DFT results

trigonal HfMoCN (space group P3m1) | SevenNet-l3i5 (machine-learned potential) | V/N: 11.1 Å^3/atom